DFT results

With DFT-r2SCAN, we obtain for Na2HfBrI5 [I4mm] a direction-averaged optical dielectric constant of 3.222, a long-wavelength index of refraction (isotropic average) of 1.795 and a birefringence Δn (ne − no) of -0.058.